DFT results

According to ωB97X-D3(BJ), gas-phase abstraction from Ga(C2H5)3 by atomic chlorine to form Ga(C2H4)(C2H5)2 and HCl has a Hirshfeld charge on the Ga in the first product of 0.42 e, a Cl-H distance (new bond in the second product) of 1.28 Å, a Cl-H Mayer bond order (new bond in the second product) of 0.99 and a Hirshfeld charge on the Cl in the second product of -0.13 e.

At the HSE06 (relaxed in HSE06) + transition-state theory with r2SCAN prefactors level, H_O (one H on an O site) in amorphous Al-Sn-Zn oxide with Al:Sn:Zn = 1:2:4 (site mean) (remark: a learned potential made the glass; not checked against measurements) shows a log10 of the lowest-barrier hop's rate per second (charge +1, from H on metal to a hydroxyl, at 100 °C) of -2.1, a log10 of the lowest-barrier hop's rate per second (charge +1, from H on metal to a hydroxyl, at 250 °C) of 2.4 and a log10 of the lowest-barrier hop's rate per second (charge +1, from H on metal to a hydroxyl, at 400 °C) of 4.9.

At the TASK level, the H-decorated V_O near the interface between the (001) face of monoclinic HfO2 and amorphous SiO2 (defect depth 1.5 Å from interface 1, host m-HfO2) (remark: one site in one model; a metastable level in HSE06; the passivant doesn't stay bonded at the defect; the defect moves or rebonds away from this site; its depth differs with its charge; the same calculation in HSE06 missed its lab check) shows a transition level above valence band of monoclinic HfO2 (+3/+2) of 3.64 eV and a transition level above valence band of monoclinic HfO2 (+2/+1) of 1.62 eV.

At the r2SCAN ΔSCF level, an In atom (with a share of the trapped electrons; neighbours O at 2.18, 2.18 and 2.21 Å; nearest metal Zn at 2.76 Å; 2.22 Å from the defect) at an O vacancy (charge 0; the missing O was bonded to 1 In and 3 Zn; nearest metals Zn at 1.9 Å, In at 2.2 Å, Zn at 2.3 Å, Zn at 2.3 Å and In at 3.3 Å) in amorphous In-Zn oxide (In:Zn = 2:1) (remark: not checked against measurements; a learned potential made the glass; includes a lasting rearrangement of the glass) shows a core-level In 3d binding-energy shift (relative to its element's mean in the defect-free film) of -0.03 eV.

At the RPBE at r2SCAN's lattice level, a substitutional N impurity at the O site next to a substitutional Al impurity at the In site in bixbyite In2O3 in Ia-3, no. 206 (charge 0, C1 symmetry, local vibrational mode: the highest of 3) (remark: its lab check passed, but had no case like this; may lie within the host's longitudinal optical band) shows a harmonic wavenumber of 637 cm-1.

According to r²SCAN, Cl substituting for Co at the coincidence interface of Si-terminated CoSi2(111) with Ti(0001) (substituting on the most open Co site, one solute atom per 0.86 nm², matched at 7:12 surface cells, rotated by 10.9°, Ti strained by -2.2% and -2.2%) (remark: not checked against measurements; an idealized interface, with no sites tried inside the Ti; the partner has distorted; a lower, rearranged form isn't counted; may depend strongly on the coverage; the host has moments that may be an artifact; the interface was relaxed in a higher electronic state) has a segregation energy from a substitutional site in bulk CoSi2 (negative if bound) of -0.44 eV.

At the harmonic transition-state theory on rev-vdW-DF2 level, the reaction Co(Me-amd)2* → Co(CH3NC(CH3)NCH2)(Me-amd)* + H* on Co/Si-terminated CoSi(100) precovered with 3.8 I per nm² (1.56 nm² cell, Me-amd: N,N'-dimethylacetamidinate) (remark: this method missed its lab check on clean surfaces' barriers; the barrier may be far too high, as the path may not begin at the reactant's lowest pose; the search may have missed a lower arrangement of the layer; any barrier to entering the layer is left out; may be too fast, as any rise to the separated fragments isn't counted) shows a log10 of the reaction probability per collision from the gas (300 °C, if the layer doesn't block it) of 0.0.

At the r²SCAN level, an unsupported (010) film with a thickness of 2.48 nm, made of orthorhombic ZrSi2 in Cmcm, no. 63 (atomic layers: 16, termination: Si on Zr (both surfaces), as-cut outer layer spacing: 2.14 Å) shows a density of states at the Fermi level of 0.334 states/(eV atom).

At the r²SCAN level, BAs (F-43m) with S on 1.56% of the As sites (5.7×10²⁰ cm⁻³) (periodic array of neutral dopants, at the undoped r2SCAN lattice, no spin-orbit coupling) (remark: not checked against measurements) shows a dopant scattering potential for electrons (rms matrix element times cell volume, between states 0.66 Å⁻¹ apart and 0.01 eV from the band edge) of 17 eV Å³.

At the LAK on r2SCAN geometries level, an O atom (bonded to 2 Ga and 1 Zn; to 2 Ga and 2 Zn without the defect; 3.69 Å from the defect) at an O vacancy (charge +2; the missing O was bonded to 2 Ga and 1 Zn; nearest metals Zn at 2.1 Å, Ga at 2.1 Å, Ga at 2.5 Å, Ga at 3.1 Å and Ga at 3.7 Å) in amorphous gallium-zinc oxide (1:1 Ga:Zn) (remark: such values missed their lab check; a learned potential made the glass; includes a lasting rearrangement of the glass; the sign means little, as η is near 1) shows a quadrupole coupling C_Q of ¹⁷O of 4.80 MHz.

At the r2SCAN+rVV10 with HSE06 band edges level, a substitutional O impurity at the Se site in triclinic ordered GeSe0.25S0.75 in P-1, no. 2 (atomically ordered alloy) (remark: a charge may not be stable; a further charge may be stable) shows a highest stable charge of 0.00 e and a lowest stable charge of -2 e.

At the r²SCAN level, amorphous Ta4N with one added Ga atom (initially placed in the largest voids and relaxed, averaged over sites) (remark: a learned potential made the glass) shows a Bader charge of Ga (at the easiest hop's saddle) of -0.87 e, a Bader volume of Ga (at the easiest hop's saddle) of 17.5 Å³, a magnetic moment of Ga (at the easiest hop's saddle) of 0 μB and a distance from Ga to its nearest atom (at the easiest hop's saddle) of 2.45 Å.

At the PBEsol ΔSCF on r2SCAN+rVV10 geometries level, a V atom (in C6H14O3V; bonded to 3 O, and to N of the surface) of the adsorbed product of the step N-H* + VO(OiPr)3 → N-VO(OiPr)2* + iPrOH on β-Si3N4(0001) with 6.0 NH2 and 6.0 NH per nm² (coverage 0.67 per nm²) (remark: its lab check passed, but had no case like this; its calibration, in a metal, may not carry over; the product may have lower forms; less sure, as electrons probably drifted into a level that the hole pulls down; less sure for a transition metal in a compound) shows a core-level V 2p3/2 binding energy (from the vacuum level of the adsorbate-free surface, calibrated to one measured line) of 519.93 eV.

According to GGA-PBEsol, the band of the O-H stretch of OH bonded to Hf (the highest in wavenumber of 3 such; one mode per cell) at the reacting site before the step Hf-O-H* + TiCl4 → Hf-O-TiCl3* + HCl (earlier: HfCl4 binds at O-H and loses Cl as HCl, then H2O replaces the grafted group's Cl with OH, releasing HCl (three times)) on low-cristobalite SiO2(101) (single-silanol coverage: 4.9 nm⁻²) (A_cell = 1.6 nm²) (remark: not checked against measurements; rough, from few k-points) has an infrared intensity (per cell, summed over both in-plane directions) of 78 km/mol.

At the RPBE ΔSCF on r2SCAN+rVV10 geometries level, a C atom (in C2H4; bonded to 2 H and C, and to 3 W of the surface) of the adsorbed product of the step Et* → CH2=CH2* + H* (earlier: Et is adsorbed alone) on bare W(110) (coverage 0.88 per nm²) (remark: its lab check passed, but had no case like this; the product may have lower forms) shows a core-level C 1s binding energy (from the Fermi level, calibrated to one measured line) of 284.66 eV.

According to LAK on r2SCAN geometries, an O atom (bonded to 3 Ga and 1 Zn; to 3 Ga without the defect; 3.30 Å from the defect) at interstitial H (charge +1; as a hydroxyl; nearest metals Ga at 2.4 Å, Zn at 2.5 Å, Ga at 3.1 Å, Ga at 3.2 Å and Ga at 3.3 Å) in amorphous In-Ga-Zn oxide (In:Ga:Zn = 1:4:1) (remark: such values missed their lab check; a learned potential made the glass; includes a lasting rearrangement of the glass) has a quadrupole coupling C_Q of ¹⁷O of 3.62 MHz.

At the rev-vdW-DF2 level, the decomposition of surface-bound CH3CH(CH3)OH to surface-bound CH3CH(CH2)OH and H on Mo(110) with 10.7 coadsorbed CO per nm² (lateral cell area: 1.12 nm²) (remark: this method missed its lab check on clean surfaces' barriers) shows an activation barrier from the adsorbed reactant of 0.98 eV and an energy of the transition state relative to the gas-phase reactant of 0.73 eV.

According to ωB97X-D3(BJ), the protolysis transition state (TaCl5 + CH3C(O)OH → Ta(CH3C(O)O)Cl4 + HCl, gas phase) (along the singlet reaction coordinate) has a H-Cl distance (forming bond) of 1.29 Å and a H-Cl Mayer bond order (forming bond) of 0.94.

According to HISS, H in an interstitial position next to a substitutional C impurity at the O site in sapphire (Al2O3) (net magnetization 1 μB (q = -2), 0 μB (q = -3)) (remark: one charge is never the lowest (negative U); the pair isn't bound at some charges; such values missed their lab check) has a vertical emission energy if radiative (electron capture at charge -2) of 0.77 eV, a vertical photoionization energy (electron release from charge -3) of 5.76 eV, a vertical emission energy if radiative (hole capture at charge -3) of 3.68 eV and a vertical photoionization energy (hole release from charge -2) of 8.68 eV.

At the r²SCAN level, a free-standing 1.18 nm thick (100) film of ScAl in Pm-3m (7 atomic layers, both faces Al-terminated, 300 K, current along [010]) (remark: not checked against measurements) shows a ballistic conductance per width (Fermi level shifted by -0.2 eV) of 6.25 G₀/nm, a ballistic conductance per width (Fermi level shifted by -0.1 eV) of 5.79 G₀/nm, a ballistic conductance per width (Fermi level shifted by +0.1 eV) of 5.28 G₀/nm and a ballistic conductance per width (Fermi level shifted by +0.2 eV) of 5.34 G₀/nm.

At the rev-vdW-DF2 level, Cl loss from TiCl4* to give TiCl3* and Cl* on the Al-terminated (110) facet of Al3Ti already carrying 17.1 H adatoms per nm² (lateral cell area: 1.4 nm²) (remark: the search may have missed a lower arrangement of the layer) shows a Ti-Cl distance in the transition state (breaking bond) of 2.70 Å, a magnitude of the transition state's imaginary frequency (rigid slab) of 31 cm-1, a net Bader charge on the adsorbate in the transition state of -0.83 e and a zero-point correction to the forward barrier of 0.00 eV.

At the r2SCAN on r2SCAN+rVV10 geometries level, intact adsorbed HCOOH on Ta(110) (clean surface) (0.81 nm⁻² coverage) shows a work function with the adsorbate of 4.13 eV.

At the HSE06 on r2SCAN+rVV10 geometries level, a bilayer of GaSe-type GaInTe2 (Te-Ga-In-Te from the bottom) in AbbA BaaB stacking (stacking notation starts at the bottom, capitals mark anions) (remark: not checked against measurements) shows a theoretical band gap of 1.5 eV.

At the PBEsol on HSE06 geometries level, interstitial H (charge -1; 0.3 Å into the amorphous HfO2 from the SiO2/HfO2 interface nearest the channel's lower face; nearest its centre are H at 0.0 Å, Hf at 1.8 Å and O at 2.3 Å) in a stack of (110) silicon with HfO2 over an interlayer of SiO2 (remark: atoms' shifts narrowly missed their lab check; one small model of the interface) shows an initial-state Hf 4f binding-energy shift caused by the defect (one atom 3.4 Å from the defect's centre) of -0.23 eV, an initial-state O 1s binding-energy shift caused by the defect (one atom 3.5 Å from the defect's centre) of -0.33 eV, an initial-state O 1s binding-energy shift caused by the defect (one atom 3.6 Å from the defect's centre) of -0.22 eV and an initial-state Si 2p binding-energy shift caused by the defect (one atom 3.6 Å from the defect's centre) of -0.19 eV.